- Th2S3-type titanium(III) oxide, (100) face, 7.9 Å film: GGA-PBE surface energy per unit area 1.42 J/m^2
- Sc₂Ni₂Sn [P4/mbm], (100) face, 10.5 Å film: r²SCAN (remark: doubtful: it includes the strain energy of another functional's geometry) surface energy per unit area 1.56 J/m^2
- Sr2HfSnO6 [I4/m], (100) surface, 5.7 Å film: MACE-MPA-0+D3(BJ) (machine-learned potential) surface energy per unit area 1.36 J/m^2
- rock salt indium nitride, (001) face, 7.0 Å film: LDA (remark: doubtful: it includes the strain energy of another functional's geometry) surface energy per unit area 1.07 J/m^2
- HfO2 [P42/nmc], (100) surface, 7.1 Å film: GGA-PBEsol surface energy per unit area 1.18 J/m^2
- nickel trialuminide [C2/m], (010) face, 5.6 Å film: GGA-PBEsol surface energy per unit area 1.40 J/m^2
- MnFeSe₂ [P3̄m1], (112̄0) face, 5.7 Å film: GGA-PBE surface energy per unit area 0.62 J/m^2
- ordered Cd₀.₇₅Zn₀.₂₅Se [P3m1], (112̄0) face, 8.4 Å film: GGA-PBEsol surface energy per unit area 0.28 J/m^2